Compound & Symmetry & Functional & Spin Hall conductivity in HSE06 [ħ/e S/cm] & Spin Hall conductivity in HSE06 with the spin along its own flow [ħ/e S/cm] \\
\hline
tetragonal OsGe2 (osmium digermanide) & P4/mmm, no. 123 & HSE06, intrinsic part, bands filled at 300 K & 451 & 144 \\
cubic PtTl2 & Fm-3m, no. 225 & HSE06, intrinsic part, bands filled at 300 K & 616 & 0 \\
PdPt3In4 & R3 & HSE06, intrinsic part, bands filled at 300 K & 204 & 179 \\
cubic TiTa3C4 & Pm-3m, no. 221 & HSE06, intrinsic part, bands filled at 300 K & -155 & 0 \\